First-principles data

wurtzite AlN [P63mc], Hf on Al's site next to interstitial N, charge 0; r2SCAN (remark: such values missed their lab check, which had only other elements); ΔE_B(Al 2p) w.r.t. perfect bulk (initial-state approx., 1 atom, 2.4 Å from defect center) -0.14 eV; ΔE_B(Al 2p) w.r.t. perfect bulk (initial-state approx., 1 atom, 2.5 Å from defect center) -0.45 eV; ΔE_B(Al 2p) w.r.t. perfect bulk (initial-state approx., 1 atom, 2.9 Å from defect center) -0.01 eV; ΔE_B(Al 2p) w.r.t. perfect bulk (initial-state approx., 1 atom, 3.0 Å from defect center) -0.44 eV; ΔE_B(Al 2p) w.r.t. perfect bulk (initial-state approx., 1 atom, 3.6 Å from defect center) 0.02 eV; ΔE_B(Al 2p) w.r.t. perfect bulk (initial-state approx., 1 atom, 3.8 Å from defect center) 0.16 eV